{"formula": "single W atom adsorbed on Al(111)", "xc": "RPBE", "remark": "the same calculation in r2SCAN+rVV10 missed its lab check on barriers; functionals disagree on its spin", "adatom migration barrier for hopping in the most favourable direction [eV]": 0.201, "Ea (exchange mechanism, adatom with surface atom) [eV]": 0.075}
{"formula": "single Cu atom adsorbed on Mo(100)", "xc": "RPBE", "remark": "the same calculation in r2SCAN+rVV10 missed its lab check on barriers", "adatom migration barrier for hopping in the most favourable direction [eV]": 0.576, "activation energy for surface diffusion by hopping, second-lowest-barrier direction [eV]": 0.587}
{"formula": "single W atom adsorbed on Rh(100)", "xc": "DFT-PBEsol", "remark": "the same calculation in r2SCAN+rVV10 missed its lab check on barriers; the adatom is metastable, as it's lower once it enters or rearranges the surface", "adatom migration barrier for hopping in the most favourable direction [eV]": 1.611, "Ea (exchange mechanism, adatom with surface atom) [eV]": 0.885}
{"formula": "single Ni adatom on monolayer MoS2 under 1.5% of biaxial tension", "xc": "HSE06//r2SCAN+rVV10", "remark": "the same calculation in r2SCAN+rVV10 missed its lab check on barriers", "adatom migration barrier for hopping in the most favourable direction [eV]": 0.741}
{"formula": "single F atom adsorbed on Ir(111)", "xc": "RPBE", "remark": "the same calculation in r2SCAN+rVV10 missed its lab check on barriers", "adatom migration barrier for hopping in the most favourable direction [eV]": 0.344}
{"formula": "single W atom adsorbed on Cu(100)", "xc": "DFT-PBEsol", "remark": "the same calculation in r2SCAN+rVV10 missed its lab check on barriers; functionals disagree on its spin", "adatom migration barrier for hopping in the most favourable direction [eV]": 0.848, "Ea (exchange mechanism, adatom with surface atom) [eV]": 0.527}
{"formula": "single Mo adatom on the W(110) surface alloy with 25 at.% Al in the outermost layer", "xc": "RPBE", "remark": "not checked against measurements; the added element's arrangement is assumed", "adatom migration barrier for hopping in the most favourable direction [eV]": 1.502}
{"formula": "a single Co adatom on Co(0001) with Au in a quarter of its top layer", "xc": "RPBE", "remark": "not checked against measurements; the added element's arrangement is assumed", "adatom migration barrier for hopping in the most favourable direction [eV]": 0.688}